First-principles data

Compound  Symmetry  System  Method  Calculated band gap [eV]  expt.
Cd5STe4  Cm  -  HSE06 hybrid DFT  1.4  -
Zr4AsN2S  P-6m2  -  HSE06 hybrid DFT  0.0  -
La$_2$SiGe  P2$_1$/m, #11  -  r2SCAN meta-GGA  0.0  -
Mg$_2$ZnHgTe$_4$  Pm, #6  -  AM05  1.3  -
Cs3Rb2I5  C2/m  (100) surface, 22.9 Å film  HISS  4.2  -
V$_6$Zn$_2$N  P4/mmm, #123  -  DFT (PBEsol)  0.0  -
BaSr$_4$O$_5$  C2/m, #12  -  HISS  5.1  -
Cd$_2$Zn$_3$SSe$_4$(100) slab  C2, #5  film thickness 13.7 Å  r2SCAN meta-GGA  1.3  -
In$_2$S$_3$ (indium sulfide)  Fddd, #70  -  HISS  2.2  In2S3 (β, I41/amd): band gap = 2.1 eV (indirect)
LuScO$_2$  R$\bar{3}$m, #166  -  MS-B86bl  0.0  -
Ba5P4  Cmce  -  HSE06 hybrid DFT  1.6  -
V4Cr5  I4/mmm  (110) surface, 18.3 Å film  mBEEF  0.0  -
Mg$_2$V$_2$O$_7$ (magnesium pyrovanadate)  C2/m, #12  (110) surface, film thickness 10.1 Å  HSE06 hybrid DFT  4.6  -
CaMg$_4$Ag$_2$(001) slab  P4$_2$/mnm, #136  film thickness 11.3 Å  r2SCAN meta-GGA  0.0  -
TiAgZnIn  P4mm, #99  -  HSEsol  0.0  -
Mn$_4$OsSi  P2/m, #10  -  HSE06 hybrid DFT  0.0  -
BaRh$_2$GeP(100) slab  I4mm, #107  film thickness 8.0 Å  HSE12s+SOC  0.0  -
RhPdAs(10$\bar{1}$0) slab  P$\bar{6}$2m, #189  film thickness 16.7 Å  DFT (PBEsol)  0.0  -
TiZn$_3$  -  (0001)-oriented film, ~8 Å thick, outermost Zn replaced by Pt  HISS  0.0  -
ScPdAu4  C2/m  (010) surface, 4.3 Å film  r2SCAN+D3(BJ)-ATM  0.0  -
CoFe  -  (110) film, about 8 Å thick  DFT (PBEsol)  0.0  -
Hf$_2$ZrS$_3$Se$_3$  P31m, #157  -  HSEsol+SOC  1.1  -
La$_2$Ru$_2$Ir$_2$As$_3$P  C2, #5  -  HSE06 hybrid DFT  0.0  -
NiGeO$_3$(0001) slab  R$\bar{3}$, #148  film thickness 9.1 Å  HISS  5.4  -